CrTa intermetallic in Cmmm | GGA-PBEsol | speed of sound (shear waves, polycrystal) 2.449 km s⁻¹ | Debye temperature from elastic constants 335.6 K
TaAl intermetallic in Cmmm | GGA-PBEsol | speed of sound (shear waves, polycrystal) 2.617 km s⁻¹ | Debye temperature from elastic constants 343.2 K